DFT results

r2SCAN predicts that interstitial H in monoclinic HfO2 in P21/c (charge -1, C1 symmetry, local vibrational mode: the highest of 3) has a share of the mode's kinetic energy (on the defect's H) of 0.98.
r2SCAN gives the B-B pair (B(Mg)–B(Mg)) in magnesium monoxide (MgO) (charge 0, C2 symmetry, local vibrational mode: the 4th highest of 6, shared by the defect's B and B) (remark: the structure may be metastable in r2SCAN) a share of the mode's kinetic energy (on the other of the defect's two B) of 0.31, a share of the mode's kinetic energy (on one of the defect's two B) of 0.30, a share of the mode's kinetic energy (on an O 1.49 Å from the defect's B, the higher in share of 2 such) of 0.04, a share of the mode's kinetic energy (on an O 1.49 Å from the defect's B, the lower in share of 2 such) of 0.04, a share of the mode's kinetic energy (on an O 1.62 Å from the defect's B, the higher in share of 2 such) of 0.04 and a share of the mode's kinetic energy (on an O 1.62 Å from the defect's B, the lower in share of 2 such) of 0.04.
r2SCAN gives the S-Be pair (S(O)–Be(Ga)) in monoclinic gallia (charge +3, at a 6-fold site of Ga and a 4-fold site of O, C1 but nearly Cs symmetry, local vibrational mode: the 2nd highest of 3, an asymmetric O-S-O stretch) (remark: the structure may be metastable in r2SCAN) a share of the mode's kinetic energy (on an O 1.58 Å from the defect's S, the higher in share of 2 such) of 0.40, a share of the mode's kinetic energy (on the defect's S) of 0.32, a share of the mode's kinetic energy (on an O 1.58 Å from the defect's S, the lower in share of 2 such) of 0.16 and a share of the mode's kinetic energy (on the defect's Be) of 0.03.
r2SCAN predicts that the N-Sb pair (N(i)–Sb(Si)) in elemental silicon (Si) (charge +2, Cs symmetry, local vibrational mode: the highest of 2, mainly a stretch of Si-N) has a share of the mode's kinetic energy (on the defect's N) of 0.73, a share of the mode's kinetic energy (on a Si 1.70 Å from the defect's N) of 0.24, a share of the mode's kinetic energy (on a Si 1.75 Å from the defect's N) of 0.03 and an angle of the motion from a ⟨100⟩ direction (for the defect's N) of 16 degrees.
r2SCAN gives the Cu-N pair (Cu(i)–N(O)) in alpha-quartz silicon(IV) oxide in P3221 (charge +2, C1 symmetry, local vibrational mode: the only one, in a phonon gap) a share of the mode's kinetic energy (on the defect's N) of 0.58, a share of the mode's kinetic energy (on a nearby O, the higher in share of 2 such) of 0.10, a share of the mode's kinetic energy (on a Si 1.75 Å from the defect's N) of 0.10, a share of the mode's kinetic energy (on a Si 1.76 Å from the defect's N) of 0.08, a share of the mode's kinetic energy (on a nearby O, the lower in share of 2 such) of 0.07 and an angle of the motion from the c axis (for the defect's N) of 54 degrees.
r2SCAN predicts that Al on Si's site next to C on Si's site in 4H-SiC in P63mc (4H polytype, charge -1, C1 symmetry, local vibrational mode: the 3rd highest of 3, mostly of atoms other than the defect's C, in a phonon gap) has a share of the mode's kinetic energy (on a C 1.71 Å from the defect's C) of 0.50, a share of the mode's kinetic energy (on a C 1.69 Å from the defect's C) of 0.12 and a share of the mode's kinetic energy (on the defect's C) of 0.09.
r2SCAN gives the H-F pair (H(i)–F(i)) in indium gallium zinc oxide (InGaZnO4) in P2/m (Ga and Zn ordered in rows, charge 0, C1 symmetry, local vibrational mode: the 3rd highest of 6, a bend or wag of H across its bond to O) a share of the mode's kinetic energy (on the defect's H) of 0.88 and a share of the mode's kinetic energy (on an O 2.31 Å from the defect's F) of 0.04.
r2SCAN gives the vacancy-O pair (V(Ga)–O(N)) in gallium mononitride (GaN) (charge -2, Cs symmetry, local vibrational mode: the only one, in a phonon gap) a share of the mode's kinetic energy (on the defect's O) of 0.39, a share of the mode's kinetic energy (on a Ga 1.90 Å from the defect's O, the higher in share of 2 such) of 0.14, a share of the mode's kinetic energy (on a Ga 1.91 Å from the defect's O) of 0.14, a share of the mode's kinetic energy (on a Ga 1.90 Å from the defect's O, the lower in share of 2 such) of 0.14 and an angle of the motion from the c axis (for the defect's O) of 68 degrees.